[r2SCAN+rVV10] ordered CuIn₀.₅Al₀.₅S₂ (space group I4̄, tetragonal): atomic volume = 19.5 A^3/atom
[r2SCAN+rVV10] Zr₆CN₃ (space group R3, rhombohedral), (21̄1̄3)-oriented surface: specific surface energy = 2.20 J m-2
[Boltzmann equation in the hybrid HSE06] CuNiMnO₄ (space group Imma, orthorhombic) (remark: without scattering by spins, k-mesh untested): ratio of κL along the most conductive direction to that along the least conductive at 300 K (Boltzmann transport, HSE06) = 2.31, HSE06-BTE phonon thermal conductivity at 300 K, minimised over all directions = 3.78 W/(m K), orientation-averaged phonon thermal conductivity at 300 K calculated with the HSE06 hybrid functional = 5.9 W/(m K)
[Boltzmann equation in r2SCAN] KNaGeO₃ (space group Pna2₁, orthorhombic): proportion of κL due to wave-like phonon tunnelling at 300 K (Boltzmann equation, r2SCAN) = 27.00 %, max-to-min anisotropy ratio of the phonon thermal conductivity at 300 K from r²SCAN BTE calculations = 1.20, smallest principal value of the lattice thermal conductivity tensor at 300 K from the Boltzmann transport equation with r²SCAN = 1.38 W/(m K), mean ratio of phonon line width to phonon frequency at 300 K (DFT-BTE, r2SCAN) = 4.20 %, average lattice thermal conductivity at 300 K (r2SCAN) = 1.5 W/(m K)
[DFT (r2SCAN)] CsCuMgS2 (space group Cmme): E_f = -1.22 eV atom⁻¹
[r2SCAN, for the best-conducting or the mean polarisation] Ag₅Al₃ (space group C2/m, monoclinic): lowest plasmon energy for the most conductive or the average polarisation = 9.91 eV
[DFT (r2SCAN)] Nb3Ni (space group Pm-3n), (310) surface, no spin: specific surface energy = 2.61 J m-2
[DFT (r2SCAN)] Sc4GaS3 (space group I4/mmm): r2SCAN square-wire resistivity ρ (w = 8 nm, T = 300 K) = 50.4 uOhm cm